Simulation summary

crystal & system & theory & smallest O-Os-O angle [degrees] & largest O-Os-O angle [degrees] \\
\hline
gaseous OsO3F2⁻ & doublet, anion of: difluorotrioxoosmium & ωB97X-D3(BJ) & 112 & 124 \\